DFT results

We ran harmonic transition-state theory on RPBE//rev-vdW-DF2 on the decomposition of N$_2$H$_4$* to NH$_2$NH* + H* over Rh(111) in the presence of coadsorbed cyclopentadienyl (Cp) at 1.3 nm⁻² (supercell area of 1.57 nm²) and found that its log10 of the rate constant of the forward reaction in s⁻¹ at 200 °C is 6.6, its log10 of the rate constant of the forward reaction in s⁻¹ at 300 °C is 7.7, its log10 of the rate constant of the forward reaction in s⁻¹ at 400 °C is 8.5 and its log10 of the reverse reaction rate per site in s⁻¹ at unit coverages and 300 °C is 4.5.
We ran harmonic transition-state theory on optB88-vdW//rev-vdW-DF2 on the reaction Ti(CH3CH(CH3)O)3(CH3C(CH3)O)* → Ti(CH3CH(CH3)O)3* + CH3C(CH3)O* on Si/Ti-terminated C54-TiSi2(131) (axes a < b < c) (remark: the same calculation in rev-vdW-DF2 missed its lab check on barriers) and found that its log10 of the rate constant of the forward reaction in s⁻¹ at 200 °C is 4.7, its log10 of the rate constant of the forward reaction in s⁻¹ at 300 °C is 6.2, its log10 of the rate constant of the forward reaction in s⁻¹ at 400 °C is 7.3 and its log10 of the reverse reaction rate per site in s⁻¹ at unit coverages and 300 °C is -5.6.
We ran harmonic transition-state theory on r2SCAN+rVV10//rev-vdW-DF2 on the dissociation of adsorbed SiH$_3$N(CH$_3$)$_2$ into adsorbed SiH$_2$N(CH$_3$)$_2$ and adsorbed H on the Si-terminated (011) surface of IrSi (b < a < c setting) precovered with 7.6 Si per nm² (supercell area of 1.57 nm²) (remark: the same calculation in rev-vdW-DF2 missed its lab check on clean surfaces' barriers; may be too fast, as any rise to the separated fragments isn't counted) and found that its log10 of the rate constant of the forward reaction in s⁻¹ at 200 °C is 10.2, its log10 of the rate constant of the forward reaction in s⁻¹ at 300 °C is 10.5, its log10 of the rate constant of the forward reaction in s⁻¹ at 400 °C is 10.7 and its log₁₀ of the surface reaction probability per collision from the gas phase at 300 °C is 0.0.
We ran harmonic transition-state theory on r2SCAN+rVV10//rev-vdW-DF2 on the reaction MoO(acac)2(OH)* → MoO(acac)2* + OH* on Mo(111) (acac: acetylacetonate) (remark: the same calculation in rev-vdW-DF2 missed its lab check on barriers; close to its periodic image, so may depend on the cell's size) and found that its log10 of the rate constant of the forward reaction in s⁻¹ at 200 °C is 9.3, its log10 of the rate constant of the forward reaction in s⁻¹ at 300 °C is 10.1, its log10 of the rate constant of the forward reaction in s⁻¹ at 400 °C is 10.6 and its log10 of the reverse reaction rate per site in s⁻¹ at unit coverages and 300 °C is 11.0.
We ran harmonic transition-state theory on RPBE//rev-vdW-DF2 on the reaction Cu(CF2C(O)CHC(CF3)O)(hfac)* → Cu(hfac)* + CF2C(O)CHC(CF3)O* on Al/Cu-terminated η2-CuAl(001) (axes b < c < a) (hfac: hexafluoroacetylacetonate) (remark: the barrier may be too low, as DFT didn't follow the whole path) and found that its log10 of the rate constant of the forward reaction in s⁻¹ at 200 °C is 11.5, its log10 of the rate constant of the forward reaction in s⁻¹ at 300 °C is 11.7, its log10 of the rate constant of the forward reaction in s⁻¹ at 400 °C is 11.9 and its log10 of the reverse reaction rate per site in s⁻¹ at unit coverages and 300 °C is 4.0.
When the dissociation of SiH$_3$* into SiH$_2$* and H* on the Si-terminated HfSi(210) surface (lattice parameters b < c < a) is calculated with harmonic transition-state theory on RPBE//rev-vdW-DF2, the log10 of the rate constant of the forward reaction in s⁻¹ at 200 °C is 11.0, the log10 of the rate constant of the forward reaction in s⁻¹ at 300 °C is 11.4, the log10 of the rate constant of the forward reaction in s⁻¹ at 400 °C is 11.6 and the log10 of the reverse reaction rate per site in s⁻¹ at unit coverages and 300 °C is 11.5.
We ran harmonic transition-state theory on r2SCAN+rVV10//rev-vdW-DF2 on the reaction CH3NC(CH3)NCH2* → CH3CNCH3* + CH2N* on Al-terminated Ni2Al3(10-11) (remark: the same calculation in rev-vdW-DF2 missed its lab check on barriers; a much lower path may exist) and found that its log10 of the rate constant of the forward reaction in s⁻¹ at 200 °C is -2.1, its log10 of the rate constant of the forward reaction in s⁻¹ at 300 °C is 0.5, its log10 of the rate constant of the forward reaction in s⁻¹ at 400 °C is 2.3, its log10 of the reverse reaction rate per site in s⁻¹ at unit coverages and 300 °C is -3.4 and its log₁₀ of the surface reaction probability per collision from the gas phase at 300 °C is 0.0.
We ran harmonic transition-state theory on rev-vdW-DF2 on the reaction W(CH3)6* → W(CH3)5* + CH3* on Si-terminated tetragonal WSi2(112) precovered with 4.8 CH3 per nm² (supercell area of 1.24 nm²) (remark: this method missed its lab check on clean surfaces' barriers; the layer rearranges into a higher form than its reference, and a lower one may exist; may be too fast, as any rise to the separated fragments isn't counted) and found that its log10 of the rate constant of the forward reaction in s⁻¹ at 200 °C is 0.5, its log10 of the rate constant of the forward reaction in s⁻¹ at 300 °C is 2.6, its log10 of the rate constant of the forward reaction in s⁻¹ at 400 °C is 4.0 and its log10 of the reactive sticking coefficient at 300 °C, neglecting site blocking by the layer is -11.4.
We ran harmonic transition-state theory on r2SCAN+rVV10//rev-vdW-DF2 on the reaction SiH2I2* → SiHI2* + H* on Si-terminated PtSi(011) (axes b < a < c) precovered with 5.1 F per nm² (1.58 nm² cell) (remark: the same calculation in rev-vdW-DF2 missed its lab check on clean surfaces' barriers; it may split as it lands) and found that its log10 of the rate constant of the forward reaction in s⁻¹ at 200 °C is 8.1, its log10 of the rate constant of the forward reaction in s⁻¹ at 300 °C is 8.8 and its log10 of the rate constant of the forward reaction in s⁻¹ at 400 °C is 9.4.
We ran harmonic transition-state theory on rev-vdW-DF2 on the reaction Ru(tmm)(CO)3* → Ru(tmm)(CO)2* + CO* on Ru(0001) precovered with 7.5 CO per nm² (1.59 nm² cell, tmm: trimethylenemethane) (remark: this method missed its lab check on clean surfaces' barriers; an earlier saddle may be higher; may be too fast, as any rise to the separated fragments isn't counted) and found that its log10 of the rate constant of the forward reaction in s⁻¹ at 200 °C is 12.7, its log10 of the rate constant of the forward reaction in s⁻¹ at 300 °C is 12.8, its log10 of the rate constant of the forward reaction in s⁻¹ at 400 °C is 12.8 and its log10 of the reactive sticking coefficient at 300 °C, neglecting site blocking by the layer is 0.0.
We ran harmonic transition-state theory on rev-vdW-DF2 on the reaction AlH(MeCp)* → Al(MeCp)* + H* on Al-terminated D023-ZrAl3(110) (remark: this method missed its lab check on barriers) and found that its log10 of the rate constant of the forward reaction in s⁻¹ at 200 °C is 10.9, its log10 of the rate constant of the forward reaction in s⁻¹ at 300 °C is 11.3, its log10 of the rate constant of the forward reaction in s⁻¹ at 400 °C is 11.6 and its log10 of the reverse reaction rate per site in s⁻¹ at unit coverages and 300 °C is 11.6.
When the reaction Ir(C2H4)2(acac)* → Ir(C2H4)2* + acac* on Ir(111) precovered with 15.5 Zn per nm² (1.61 nm² cell, acac: acetylacetonate) is calculated with harmonic transition-state theory on RPBE//rev-vdW-DF2 (remark: the barrier may be far too high, as the path may not begin at the reactant's lowest pose; the saddle is mainly another motion than the bond's breaking; may be too fast, as any rise to the separated fragments isn't counted; the reactant is unbound in this method, so this means little), the log10 of the rate constant of the forward reaction in s⁻¹ at 200 °C is -6.0, the log10 of the rate constant of the forward reaction in s⁻¹ at 300 °C is -2.8 and the log10 of the rate constant of the forward reaction in s⁻¹ at 400 °C is -0.6.